compound; case; method; remark; result
one HF molecule on free-standing monolayer h-BN with a triangular 16-atom hole (ten B and six N) whose 12 rim atoms are replaced by O; the relaxed defect's two sides differ, and one is called the upper; rev-vdW-DF2 on r2SCAN+rVV10 geometries; r2SCAN+rVV10 missed its lab check on the few such cases measured; "physisorption energy on the upper side, negative if bound -0.370 eV; adsorption energy (in its physisorption well on the way out below, negative if bound) -0.300 eV"
H-terminated AlN(0001); reaction InCH3(g) → InCH3* (adsorption of a growth species), 0.75 ML H coverage, 1.00 nm² surface cell; ωB97M-V//r2SCAN+rVV10; not checked against measurements; E_ad (< 0 for a bound adsorbate) -2.62 eV
bare GaAs(001)-c(4×4)α; reaction P2(g) → P2* (adsorption of a growth species), 1.28 nm² simulation cell; RPBE//r2SCAN+rVV10; not checked against measurements; E_ad (< 0 for a bound adsorbate) -0.54 eV
S(ads) on the Si-terminated (011) face of PtSi; b < a < c setting, S coverage 1.3 nm⁻², lowest-energy site; BEEF-vdW on rescaled rev-vdW-DF2 geometries; the same calculation in rev-vdW-DF2 missed its lab check on pure metals; S adsorption energy E_ads referenced to gas-phase H2S minus H2 (negative values are exothermic) -0.92 eV
atomic Cl on the Si/Ti-terminated Ti5Si3(0001) surface; 2.1 Cl atoms/nm², most stable site; rev-vdW-DF2; this method missed its lab check on pure metals; energy of HCl(g) → adsorbed Cl + ½ H2(g), negative if exothermic -2.83 eV
surface-bound atomic chlorine on rhodium (110); most favorable site, 1.6 Cl atoms nm⁻²; BEEF-vdW on rescaled rev-vdW-DF2 geometries; the same calculation in rev-vdW-DF2 missed its lab check on pure metals; energy of HCl(g) → adsorbed Cl + ½ H2(g), negative if exothermic -1.22 eV
clean InAs(111)B-(2×2) surface; reaction GaCH3(g) → GaCH3* (adsorption of a growth species), 1.92 nm² simulation cell; r2SCAN+rVV10; "not checked against measurements; includes a rearrangement of the surface"; E_ad (< 0 for a bound adsorbate) -1.98 eV
clean AlAs(001)-c(4×4)β; reaction Sb2(g) → Sb2* (adsorption of a growth species), 1.28 nm² cell; HSE06-D3(BJ)//r2SCAN+rVV10; "not checked against measurements; a bond of the slab itself opens; includes a rearrangement of the surface"; adsorption energy, E_ads < 0 for a bound state -2.56 eV
atomic S on the Al/Rh-terminated RhAl(110) surface; 1.3 S atoms/nm², most stable site; RPBE on rescaled rev-vdW-DF2 geometries; the same calculation in rev-vdW-DF2 missed its lab check on pure metals; S adsorption energy E_ads referenced to gas-phase H2S minus H2 (negative values are exothermic) -1.11 eV
bare InN(000-1)-2×2 surface with In adatoms; reaction GaCH3(g) → GaCH3* (adsorption of a growth species), 1.30 nm² simulation cell; r2SCAN+rVV10; "not checked against measurements; a bond of the slab itself opens"; E_ad (< 0 for a bound adsorbate) -4.14 eV
atomic Cl on the Ni-terminated δ-Ni2Si(100) surface; b < a < c setting, Cl coverage 1.9 nm⁻², lowest-energy site; r2SCAN+rVV10 on rescaled rev-vdW-DF2 geometries; "the same calculation in rev-vdW-DF2 missed its lab check on pure metals; the clean slab may be magnetic"; energy of HCl(g) → adsorbed Cl + ½ H2(g), negative if exothermic -1.38 eV
P adsorbed on Si/Ti-terminated TiSi(210); axes b < c < a, 1.0 P atoms/nm², most stable site; BEEF-vdW on rescaled rev-vdW-DF2 geometries; the same calculation in rev-vdW-DF2 missed its lab check on pure metals; energy change on dissociating gaseous PH3 into one P adatom and 3/2 H2(g) (negative if energy is released) -0.97 eV
single He atom on a freestanding 1H-WSe2 monolayer with one Se vacancy in the top surface; -; HSE06-D3(BJ) on r2SCAN+rVV10 geometries; r2SCAN+rVV10 missed its lab check on the few such cases measured; physisorption energy on the upper side, negative if bound -0.029 eV
Cl adsorbed on Al/Co-terminated CoAl(110); most favorable site, 1.5 Cl atoms nm⁻²; RPBE on rescaled rev-vdW-DF2 geometries; the same calculation in rev-vdW-DF2 missed its lab check on pure metals; energy of HCl(g) → adsorbed Cl + ½ H2(g), negative if exothermic -1.04 eV
isolated HF molecule on a perfect, unsupported InSe monolayer; -; r2SCAN+rVV10; r2SCAN+rVV10 missed its lab check on the few such cases measured; E_ads (physisorption, negative = bound) -0.170 eV
atomic Cl on the N-terminated ε-TaN(10-11) surface; 1.2 Cl atoms/nm², most stable site; rev-vdW-DF2; this method missed its lab check on pure metals; energy of HCl(g) → adsorbed Cl + ½ H2(g), negative if exothermic -2.48 eV
atomic Cl on the Al-terminated Al3Ti(110) surface; 1.4 Cl atoms/nm², most stable site; rev-vdW-DF2; this method missed its lab check on pure metals; energy of HCl(g) → adsorbed Cl + ½ H2(g), negative if exothermic -1.36 eV
P adsorbed on Al/Ru-terminated RuAl(110); most favorable site, 1.3 P atoms nm⁻²; RPBE on rescaled rev-vdW-DF2 geometries; the same calculation in rev-vdW-DF2 missed its lab check on pure metals; energy change on dissociating gaseous PH3 into one P adatom and 3/2 H2(g) (negative if energy is released) -1.71 eV
N adsorbed on Ni/Si-terminated NiSi(010); b < a < c setting, N coverage 1.7 nm⁻², lowest-energy site; RPBE on rescaled rev-vdW-DF2 geometries; the same calculation in rev-vdW-DF2 missed its lab check on pure metals; energy change on dissociating gaseous NH3 into one N adatom and 3/2 H2(g) (negative if energy is released) 0.21 eV
single He atom on a freestanding 1H-MoTe2 monolayer with one Te vacancy in the top surface; -; RPBE-D3(0) on r2SCAN+rVV10 geometries; r2SCAN+rVV10 missed its lab check on the few such cases measured; physisorption energy on the upper side, negative if bound -0.037 eV
single H2 molecule on free-standing 1H-MoSe2 monolayer with one V_Se in the upper Se layer; -; r2SCAN+rVV10; "r2SCAN+rVV10 missed its lab check on the few such cases measured; the molecule can also react with the sheet"; physisorption energy on the upper side, negative if bound -0.072 eV
surface-bound atomic phosphorus on palladium (111); most favorable site, 1.7 P atoms nm⁻²; r2SCAN+rVV10 on rescaled rev-vdW-DF2 geometries; the same calculation in rev-vdW-DF2 missed its lab check on pure metals; energy change on dissociating gaseous PH3 into one P adatom and 3/2 H2(g) (negative if energy is released) -2.06 eV
clean InP(111)A-(2×2) surface; reaction As2(g) → As2* (adsorption of a growth species), 1.80 nm² simulation cell; r2SCAN+rVV10; not checked against measurements; E_ad (< 0 for a bound adsorbate) -1.51 eV